Within DFT-HSE06, a missing arsenic atom near the interface of In0.5Ga0.5As coherently grown on InP(001) (3.7 Å into In0.5Ga0.5As from interface 1, local environment 2 Ga + 2 In) (remark: one site in one model; one charge is only metastable; not converged with the cell's size; this method missed its lab check) is found to have an E(0/-1) − EV, with EV of InP of 1.14 eV, a thermodynamic transition level (0/-1), energy below the conduction band edge of InP of 0.18 eV, an E(-1/-2) − EV, with EV of In0.5Ga0.5As of 1.18 eV, a thermodynamic transition level (-1/-2), energy below the conduction band edge of In0.5Ga0.5As of -0.66 eV, an E(-1/-2) − EV, with EV of InP of 1.64 eV and a thermodynamic transition level (-1/-2), energy below the conduction band edge of InP of -0.32 eV.

a P vacancy near the interface of Al2O3 on In-terminated InP(001) (8.0 Å into the InP from interface 1, the upper cation-terminated (001) face of InP against Al2O3, at a site bonded to 4 In) was studied in HISS (remark: one site in one model; the same calculation in HSE06 missed its lab check), where its E(+1/-1) − EV, with EV of InP equals 1.31 eV.